DFT results

bare Ru(0001), surface Ru atom (bonded to 9 Ru, and to C of the adsorbate; level with the adsorbate-free surface's top heavy atom; one of 3 alike) beside intact adsorbed aniline, coverage 0.99 per nm² by r2SCAN+rVV10 => length of the shortest ruthenium–ruthenium bond 2.58 Å, length of the longest ruthenium–ruthenium bond 2.78 Å, Ru–C bond length to the adsorbate 2.15 Å